Calculated properties

* RuTi [Pm-3m], Ca migration by the vacancy mechanism, on Ti's site, paired with a vacancy of Ti: optB86b-vdW on r2SCAN geometries (remark: not checked against measurements; may not be converged with the cell's size) binding energy of the solute–vacancy pair (positive values mean binding) -0.12 eV
* metal-insulator-metal structure with Pt(111) electrodes and an amorphous Al₂O₃ dielectric, model's only O atom bonded to five Al in the amorphous Al2O3 in a stack: PBEsol on r2SCAN geometries (remark: atoms' shifts narrowly missed their lab check; one small model of the interface; the shift's zero is unsure by a few tenths of an eV) initial-state O 1s binding-energy shift (relative to the mean line 3 to 5.5 Å from the metal in the amorphous Al2O3) 0.65 eV
* amorphous In-Ga-Zn oxide (In:Ga:Zn = 1:2:1), O atom (bonded to 2 In, 1 Ga and 1 Zn; to 2 In and 1 Ga without the defect; 2.66 Å from the defect) at interstitial H (charge -1; as H on metal; nearest metals Zn at 1.7 Å, Ga at 1.9 Å, Zn at 2.4 Å, Ga at 2.5 Å and In at 3.4 Å): r²SCAN (remark: such values missed their lab check; a learned potential made the glass; usually not the lowest form at this charge) C_Q (e²qQ/h) of ¹⁷O 4.31 MHz, asymmetry ηQ of the quadrupole coupling tensor 0.55
* bare monoclinic-phase HfO₂ (001) substrate, C atom (in C3H9Si; bonded to 3 H and Si; one of 3 alike) of reacted SiMe3(NHSiMe3) (split into C3H10NSi (on Hf) and C3H9Si (on O)), coverage 0.95 per nm²: HSE06 ΔSCF on r2SCAN+rVV10 geometries (remark: not checked against measurements; the surface is metastable, as it has a lower form; other products may be lower) core-level C 1s binding-energy shift (relative to C bonded to 3 H and Si in gaseous SiMe3(NHSiMe3)) -0.04 eV
* amorphous SiO₂ with 4.1 OH/nm², band of the Hf-Cl stretch of Cl bonded to Hf (one mode per cell) at the reacting site before the step (O)2HfCl2* + H2O → (O)2HfCl(OH)* + HCl (earlier: HfCl4 binds at O-H and loses Cl as HCl, then the grafted group loses Cl as HCl to another O-H), 1.5 nm² cell: GGA-PBEsol (remark: such values missed their lab check in r2SCAN+rVV10; one small patch, and a learned potential made the glass; less sure, as it couples to atoms that were held) harmonic vibrational frequency 393 cm-1
* hydroxyl-covered α-Al₂O₃(0001) surface bearing 15.3 bridging OH groups nm⁻², reaction O-H* + Ta(NtBu)(NEt2)3 → O-Ta(NtBu)(NEt2)2* + HNEt2 (first ligand exchange), 1.37 nm² cell: rev-vdW-DF2//r2SCAN+rVV10 (remark: r2SCAN+rVV10 missed its lab check on barriers; includes a rearrangement after desorption) effective energy barrier including the desorption step (largest climb from any state to any later state) 1.10 eV
* clean InP(110) surface, C atom (in C2H5Zn; bonded to 3 H and C) of the adsorbed product of the step ZnEt2 → ZnEt* + Et*, coverage 0.68 per nm²: HSE06 ΔSCF on r2SCAN+rVV10 geometries (remark: its lab check passed, but had no case like this; the product may have lower forms) C 1s binding energy (referenced to the vacuum level of the adsorbate-free surface, calibrated to one measured line) 289.62 eV
* diamond cubic Si [Fd-3m], Zn on Si's site next to interstitial Ni, charge -1, spin 1/2, about Cs symmetry, nucleus: Si with 1 Ni at 2.30 Å and 4 Si at 2.35 to 2.45 Å, 2.3 Å from the atom with the most spin: HSE (remark: the isotropic part lacks core polarization) ²⁹Si isotropic hyperfine coupling constant -11.3 MHz, ²⁹Si anisotropic HFCC A_aniso (A∥ = A_iso + 2A_aniso) -9.38 MHz
* h-BN [P6₃/mmc, no. 194], aluminum-carbon pair (AlB–CB), at the measured lattice, charge -1: r²SCAN Q_N (Bader, single atom at r = 1.0 Å from the defect centre) -1.84 e, Q_N (Bader, single atom at r = 1.8 Å from the defect centre) -2.24 e, Q_N (Bader, single atom at r = 2.2 Å from the defect centre) -1.82 e, average Bader charge of 2 B atoms 2.2 Å from the defect center 2.21 e, Q_N (Bader, single atom at r = 2.3 Å from the defect centre) -2.24 e, Q_B (Bader, single atom at r = 2.7 Å from the defect centre) 1.11 e
* amorphous In-Ga-O with In:Ga = 1:5, In atom (bonded to 5 O; 3.15 Å from the defect) at interstitial H (charge -1; as a hydroxyl; nearest metals Ga at 2.4 Å, In at 2.6 Å, Ga at 2.6 Å, Ga at 2.9 Å and In at 3.2 Å): r²SCAN (remark: not checked against measurements; a learned potential made the glass; metals trap two of the electrons, and in HSE06 such forms are almost never as stable as charge +1; includes a lasting rearrangement of the glass; without the cell's charged background, about 0.2 eV higher per unit of positive charge; with the core hole its sign may differ) In 1s BE shift (initial state only) vs. mean In BE of the defect-free film -0.07 eV, initial-state chemical shift of the In 1s XPS binding energy from the same atom's defect-free value 0.21 eV
* bixbyite In₂O₃ [Ia3̄, no. 206], zinc at the indium position (ZnIn), on the In site with 6 O neighbours at a mean 2.19 Å, net spin 2 μB at charge +1 and 1 μB at charge 0: HSE (remark: the same atoms are lower as another defect; the host also self-traps holes; such energies were too low in their lab check) vertical absorption energy for exciting a valence band electron to the defect at charge +1 1.67 eV
* CdTe (space group F-43m) doped with 2.3×10²⁰ cm⁻³ Al occupying 1.56% of the Cd sublattice, periodic array of neutral dopants, at the undoped r2SCAN+rVV10 lattice, no spin-orbit coupling: LAK on r2SCAN geometries (remark: not checked against measurements) calculated undoped host band gap 1.410 eV
* cluster of 4 Bi atoms on Pt(111), lowest heaped or upright form: r2SCAN+rVV10 (remark: the program warned about an electronic state) shortest Bi-Bi internuclear distance in the cluster 3.06 angstrom, closest contact with a surface Pt atom 2.66 angstrom, net Bader charge of the cluster 1.79 e, net spin magnetisation of the cluster by Hirshfeld partitioning 0.0 μ_B, adhesion energy relative to the free cluster frozen in its supported geometry (positive = bound) 8.09 eV
* hexagonal La₂O₃ [P3̄m1, no. 164], cobalt at the lanthanum position (CoLa), charge +3, spin 5/2, about Cs symmetry, nucleus: O with 1 Co at 1.79 Å and 3 La at 2.65 to 3.21 Å, 1.79 Å from the atom with the most spin: HSE (remark: a lower, rearranged state exists) ¹⁷O A_iso -14.0 MHz, anisotropic part b of the ¹⁷O hyperfine interaction (A∥ = a_iso + 2b) 2.30 MHz, eQV_zz/h at the ¹⁷O nucleus 1.89 MHz, asymmetry of the EFG tensor 0.26, net unpaired spin inside the atomic Voronoi polyhedron 0.464 electrons, atomic s spin population ρs (PAW sphere) 0.011 electrons
* amorphous In-Ga-Zn oxide (In:Ga:Zn = 3:1:1), O atom (bonded to 2 In and 2 Zn; 3.53 Å from the defect) at interstitial H (charge -1; as H on metal; nearest metals In at 1.7 Å, Ga at 2.4 Å, Ga at 2.9 Å, In at 2.9 Å and In at 3.2 Å): r²SCAN (remark: not checked against measurements; a learned potential made the glass; usually not the lowest form at this charge; without the cell's charged background, about 0.2 eV higher per unit of positive charge; with the core hole its sign may differ) O 1s BE shift (initial state only) vs. mean O BE of the defect-free film 0.18 eV, initial-state chemical shift of the O 1s XPS binding energy from the same atom's defect-free value 0.11 eV
* wurtzite AlN [P63mc], B on Al's site next to a vacancy of N, net spin 1 μB at charge -2 and 0 μB at charge -3, in a metastable form at charge -2: HISS + one-dimensional multiphonon theory with HSE06 coupling (remark: it has rearranged away from the named sites; one charge is never the lowest (negative U); the same atoms are lower as another defect; such values missed their lab check badly, and real capture can be far faster) electron capture cross section by direct multiphonon emission at 300 K for the defect in charge state -2 2.2e-19 cm²